DFT results

[r2SCAN+rVV10] SiSeS [C2/m], (20-1) surface, ending in S over Se, from the bulk band edges: ionization potential (IP) = 6.2 eV
[HSE] K2B12F12 [C2/c], (010) surface, outermost layer 2 F, subsurface a half-occupied layer of K and 2 F, from the bulk band edges: ionization potential (IP) = 6.9 eV